First-principles data

1. Sc at the coincidence interface of Mo(001) with TiN(001), substituting for Mo 1.8 Å from the interface plane, one solute atom per 0.79 nm², matched at 8:9 surface cells, rotated by 45°, TiN strained by -0.7% and -0.7%: r²SCAN (remark: not checked against measurements; an idealized interface, with no sites tried inside the TiN) segregation energy relative to a substitutional site in bulk Mo (negative = favorable segregation) -0.17 eV
2. Y at the symmetric Σ7 [-111] tilt grain boundary on the (321) plane in bcc Mo, A = 0.93 nm² per solute: RPBE (remark: the same calculation in r2SCAN missed its lab check) solute segregation energy to the lowest-energy site from a substitutional site in bulk Mo (negative if bound) -1.74 eV
3. Ta-segregated Mo(110)/Ti(0001) coincidence interface, solute coverage 1 atom per 1.05 nm², 15:14 coincidence cell, 0.4° rotation, Ti strained 1.4% and -0.6%: PBEsol (remark: not checked against measurements; an idealized interface, with no sites tried inside the Ti; the partner has distorted) solute segregation energy to the lowest-energy site from a substitutional site in bulk Mo (negative if bound) 0.09 eV